DFT results

o-hafnium oxide in Pca21, #29, C on the O site next to C on the O site (C_{O}–C_{O}), charge -2, at a 3-fold site of O and a 4-fold site of O, C1 symmetry, atom: one of the defect's two C, with 1 C, 4 Hf and 1 O as neighbours by DFT (r2SCAN) → largest eigenvalue of the on-site force-constant matrix (all other atoms held fixed) 30.0 eV/Å², on-site force constant along the intermediate principal axis (all other atoms fixed) 20.7 eV/Å², on-site IFC (softest axis, other atoms fixed) 8.51 eV/Å²